DFT results

Cu<sub>2</sub>CoTiSe<sub>4</sub> in I-42m by PBEsol => net magnetic moment μ 0.4 μB per atom
TaNi<sub>7</sub> in I4/mmm by PBEsol+SOC => DOS near E<sub>F</sub> (about ±0.2 eV) 1.232 states/eV per atom
Al<sub>2</sub>Si<sub>2</sub>O<sub>7</sub> in Fd-3m by rigid-ion Morse (force field) => C<sub>11</sub> 582.8 GPa, C<sub>12</sub> 111.4 GPa, C<sub>44</sub> -13.32 GPa
ordered Mg<sub>0.5</sub>Cd<sub>0.5</sub>S in P4/mmm, P = 6 GPa by r2SCAN0 => theoretical direct gap E<sub>g</sub>,dir 3.836 eV
C<sub>4</sub>H<sub>11</sub>NO<sub>2</sub>S in Pmn2<sub>1</sub> by TASK => hole effective mass m<sub>h</sub>* harmonically averaged over directions 1.712 m_e
YLuBi<sub>2</sub> in P4/mmm by r2SCAN => mean atomic volume 31 A^3/atom
NiCu<sub>6</sub>Ge in P-6m2, keeping the PdCu<sub>6</sub>Ge lattice by HSE06 => DOS near E<sub>F</sub> (about ±0.2 eV) 0.244 states/eV per atom
AgAlSnTe<sub>4</sub> in I-4 by MACE-MPA-0 (machine-learned potential) => mean atomic volume 35 A^3/atom
VSnO4 in Pmc21 by r2SCAN+rVV10 => mean atomic volume 12 A^3/atom
CoI2, sheet by r2SCAN => maximum spin magnetic moment on a single atom 2.509 μB, DOS near E<sub>F</sub> (about ±0.2 eV) 2.288 states/eV per atom, spin polarization around the Fermi energy -81.80 %
WNi<sub>2</sub>Si<sub>2</sub> in I4/mmm by WC => formation energy -0.3 eV per atom
Ti<sub>3</sub>Rh<sub>5</sub>Al<sub>4</sub> in Pmm2, keeping the Ti<sub>3</sub>Co<sub>5</sub>Al<sub>4</sub> lattice by LDA => DOS near E<sub>F</sub> (about ±0.4 eV) 0.557 states/eV per atom
MoTiSe<sub>3</sub>Te in Cm by r2SCAN+rVV10 => DOS near E<sub>F</sub> (about ±0.2 eV) 0.623 states/eV per atom
U<sub>2</sub>NiZnSn<sub>2</sub> in P-6m2, (0001) plane strained biaxially by +3%, remaining dimensions unchanged by SevenNet-l3i5 (machine-learned potential) => energy relative to the unstrained structure 25.70 meV per atom, avg. in-plane stress (+ = tension) 6.422 GPa
L21 GdAg<sub>2</sub>In by mBEEF => theoretical energy gap 0.0 eV
Ni2Cu4Al9 in P-3m1 by PET-OMat-S (machine-learned potential) => G<sub>VRH</sub> 65.15 GPa, VRH Young's modulus 164.2 GPa, C<sub>11</sub> 202.0 GPa, C<sub>12</sub> 83.33 GPa, C<sub>13</sub> 51.35 GPa, C<sub>33</sub> 250.0 GPa